Within PBEsol, a (101) slab of Sn1 V2 (space group I4/mmm, No. 139) (slab thickness = 9.1 Å) is found to have a net spin moment of 0.24 μB per atom.

MnCoGe (space group P63/mmc) was studied in r2SCAN, where its net spin moment equals 1.45 μB per atom. When MnCoGe (P63/mmc) is measured, the saturation moment per atom is 0.9 μB (Ni2In type).

A (11-20) slab of Pt2 Sn1 U1 (space group P63/mmc, No. 194) (slab thickness = 10.3 Å) was studied in LDA, where its net spin moment equals 0.37 μB per atom.

A sheet of VSn2Se6 (space group C2/m) (2 layers) was studied in LDA, where its net spin moment equals 0.10 μB per atom.